Compound & Case & Theory & Remark & Result \\
\hline
bare Co(0001) surface & reaction Hf(NMe2)4 → C8H23HfN4* + H* (by C-H scission; Hf(NMe2)4 = tetrakis(dimethylamido)hafnium) at a full inhibitor layer of ethanol (bound by EtOH → C2H5O* + ½ H2; 5.4 per nm²), less one molecule per cell,, 1.47 nm² of surface per supercell & rev-vdW-DF2//r2SCAN+rVV10 & not checked against measurements; the reference layer relaxed to a lower form & E$_{TS}$ − E(separated reactants) 0.79 eV; activation energy E$_{a}$ referenced to the adsorbed state 1.34 eV; reaction energy with the products still adsorbed, referenced to the separated reactants 0.27 eV \\
amorphous Al$_{2}$O$_{3}$ with 7.2×10¹⁴ OH/cm² & reaction O-H* + MoO2Cl2 → O-MoO2Cl* + HCl at a full inhibitor layer of aniline (bound by aniline + OH* → C6H6N* + H2O; 4.5 per nm²), in-plane cell area 1.11 nm², pressure of the gas 10 Pa & transition-state theory on r2SCAN+rVV10 & not checked against measurements; an unconfirmed saddle; one patch of a glass that a learned potential made; the slab has a lower form; with estimated vibrations & log10 A (s⁻¹), reaction from the adsorbed state, 400 °C 12.4; log10 of the first-order rate constant for reaction of the adsorbed species, in s⁻¹, at 400 °C -1.3 \\